harmonic transition-state theory on optB88-vdW//rev-vdW-DF2 predicts that the dissociation step *OCCHCO → *CHCO + *CO on the (100) facet of Rh (remark: the same calculation in rev-vdW-DF2 missed its lab check on barriers) has a log10 of the forward rate constant in s⁻¹ (200 °C) of 11.1, a log10 of the forward rate constant in s⁻¹ (300 °C) of 11.6, a log10 of the forward rate constant in s⁻¹ (400 °C) of 11.9 and a log10 of the backward rate constant in s⁻¹ (300 °C, per site at unit coverages) of 1.2. harmonic transition-state theory on r2SCAN+rVV10//rev-vdW-DF2 predicts that the surface reaction Ir(CH2CHCH2)3_ads → Ir(CH2CHCH2)2_ads + CH2CHCH2_ads on Ir(211) with a H precoverage of 5.5 × 10¹⁴ atoms/cm² (lateral cell area: 1.82 nm²) (remark: the same calculation in rev-vdW-DF2 missed its lab check on clean surfaces' barriers; may be too fast, as any rise to the separated fragments isn't counted) has a log10 of the forward rate constant in s⁻¹ (200 °C) of 9.2, a log10 of the forward rate constant in s⁻¹ (300 °C) of 9.9 and a log10 of the forward rate constant in s⁻¹ (400 °C) of 10.4. harmonic transition-state theory on RPBE//rev-vdW-DF2 predicts that the surface reaction CH3F* → CH3* + F* over η2-CuAl(001) (Al/Cu termination, b < c < a setting) has a log10 of the forward rate constant in s⁻¹ (200 °C) of 9.9, a log10 of the forward rate constant in s⁻¹ (300 °C) of 10.5, a log10 of the forward rate constant in s⁻¹ (400 °C) of 10.9, a log10 of the backward rate constant in s⁻¹ (300 °C, per site at unit coverages) of -13.6 and a log10 of the reaction probability per collision from the gas (300 °C) of -5.1. harmonic transition-state theory on optB88-vdW//rev-vdW-DF2 gives surface decomposition of SiHI3* to SiI3* + H* on the Si termination of Mo5Si3(110) (remark: the same calculation in rev-vdW-DF2 missed its lab check on barriers; it probably has a faster way to split; DFT didn't follow the whole path) a log10 of the forward rate constant in s⁻¹ (200 °C) of 9.4, a log10 of the forward rate constant in s⁻¹ (300 °C) of 10.0, a log10 of the forward rate constant in s⁻¹ (400 °C) of 10.3, a log10 of the backward rate constant in s⁻¹ (300 °C, per site at unit coverages) of -3.1 and a log10 of the reaction probability per collision from the gas (300 °C) of -0.2. harmonic transition-state theory on r2SCAN+rVV10//rev-vdW-DF2 gives the CH3CH* → CH3C* + H* step on the (101) face of Al/Cu-terminated θ-CuAl2 (remark: the same calculation in rev-vdW-DF2 missed its lab check on barriers) a log10 of the forward rate constant in s⁻¹ (200 °C) of 2.2, a log10 of the forward rate constant in s⁻¹ (300 °C) of 4.1, a log10 of the forward rate constant in s⁻¹ (400 °C) of 5.4 and a log10 of the backward rate constant in s⁻¹ (300 °C, per site at unit coverages) of 6.5. harmonic transition-state theory on RPBE//rev-vdW-DF2 predicts that the dissociation of adsorbed SiCl3CH2CHCH2 into adsorbed CH2CHCH2 and SiCl3 on Ni/Si-terminated NiSi(010) (lattice parameters b < a < c) (remark: DFT didn't follow the whole path) has a log10 of the forward rate constant in s⁻¹ (200 °C) of -1.8, a log10 of the forward rate constant in s⁻¹ (300 °C) of 0.6, a log10 of the forward rate constant in s⁻¹ (400 °C) of 2.3, a log10 of the backward rate constant in s⁻¹ (300 °C, per site at unit coverages) of 0.2 and a log10 of the reaction probability per collision from the gas (300 °C) of -13.1. harmonic transition-state theory on optB88-vdW//rev-vdW-DF2 predicts that the elementary step CH3CH2I* → CH2CH2I* + H* on F-covered Ru(0001) with 11.8 preadsorbed F atoms per nm² (lateral cell area: 1.02 nm²) (remark: the same calculation in rev-vdW-DF2 missed its lab check on clean surfaces' barriers; the barrier may be far too high, as the path may not begin at the reactant's lowest pose) has a log10 of the forward rate constant in s⁻¹ (200 °C) of -7.7, a log10 of the forward rate constant in s⁻¹ (300 °C) of -4.3, a log10 of the forward rate constant in s⁻¹ (400 °C) of -1.9, a log10 of the backward rate constant in s⁻¹ (300 °C, per site at unit coverages) of 12.3 and a log10 of the reaction probability per collision from the gas (300 °C, if the layer doesn't block it) of -8.9. harmonic transition-state theory on r2SCAN+rVV10//rev-vdW-DF2 gives the reaction AlH3(N(CH3)3)* → AlH3* + N(CH3)3* on Al-terminated Al3Ti(110) precovered with 17.9 Ti per nm² (lateral cell area: 1.4 nm²) (remark: the same calculation in rev-vdW-DF2 missed its lab check on clean surfaces' barriers; may include the slab's own magnetism; the program warned about an electronic state; an adsorbed state may be short-lived; it may split as it lands; the surface itself rearranges; may be too fast, as any rise to the separated fragments isn't counted; further bonds break past the saddle) a log10 of the forward rate constant in s⁻¹ (200 °C) of 5.8, a log10 of the forward rate constant in s⁻¹ (300 °C) of 7.3 and a log10 of the forward rate constant in s⁻¹ (400 °C) of 8.3.